Simulation summary

KNa4Ba in P-6m2, No. 187 / DFT (PBEsol) / a-axis length: 7.196 Å / lattice constant c: 12.02 Å / mass density: 1.654 g/cc / mean nearest-neighbour distance: 3.790 Å / mean nearest-neighbour (NN) distance of potassium for a coordination number of 16: 4.297 Å
MoCu2Al in P4/mmm, No. 123 / DFT (PBE) / a-axis length: 2.784 Å / lattice constant c: 6.956 Å / mass density: 7.699 g/cc / mean nearest-neighbour distance: 2.584 Å / shortest interatomic distance d_min: 2.539 Å